First-principles data

* CrCmPoO6 in P-31c, No. 163: DFT (r2SCAN) mean Bader basin volume (Cr) 7.2 Å³, mean Bader basin volume (Cm) 17.8 Å³, mean Bader basin volume (Po) 12.7 Å³, mean Bader basin volume (O) 14.0 Å³
* CrCuAsO6 in P4_2nm, No. 102: r²SCAN+U mean Bader basin volume (Cu) 7.5 Å³, mean Bader basin volume (Cr) 6.7 Å³, mean Bader basin volume (As) 5.8 Å³, mean Bader basin volume (O) 10.7 Å³
* intermetallic BaAuZn in C2/m, No. 12: DFT (r2SCAN) mean Bader basin volume (Ba) 28.6 Å³, mean Bader basin volume (Au) 30.9 Å³, mean Bader basin volume (Zn) 22.8 Å³
* intermetallic NiPd4Ag in P4/mmm, No. 123: DFT (r2SCAN) mean Bader basin volume (Ni) 10.5 Å³, mean Bader basin volume (Pd) 15.5 Å³, mean Bader basin volume (Ag) 15.4 Å³
* SrLaTi2O6 in I-42m: r²SCAN+U mean Bader basin volume (Sr) 15.4 Å³, mean Bader basin volume (La) 17.9 Å³, mean Bader basin volume (Ti) 7.0 Å³, mean Bader basin volume (O) 12.3 Å³
* intermetallic Ba2Ag6InAl in C2/m, No. 12: DFT (r2SCAN) mean Bader basin volume (Ba) 30.4 Å³, mean Bader basin volume (Ag) 26.8 Å³, mean Bader basin volume (In) 27.8 Å³, mean Bader basin volume (Al) 14.1 Å³
* Tl3SeAt in R-3m, No. 166: r²SCAN+rVV10 mean Bader basin volume (Tl) 30.7 Å³, mean Bader basin volume (Se) 33.9 Å³, mean Bader basin volume (At) 51.9 Å³
* bismuth indium chromium oxide BiIn2CrO6 in R3, No. 146: r²SCAN+U mean Bader basin volume (Bi) 17.4 Å³, mean Bader basin volume (In) 12.1 Å³, mean Bader basin volume (Cr) 8.3 Å³, mean Bader basin volume (O) 13.1 Å³